{"formula": "monoclinic Sc6Si2AsSe3", "sg": "C2/m, #12", "xc": "r2SCAN meta-GGA", "bulk modulus [GPa]": 83}
{"formula": "monoclinic NiRuAs4", "sg": "P2/m, #10", "xc": "r2SCAN meta-GGA", "bulk modulus [GPa]": 133}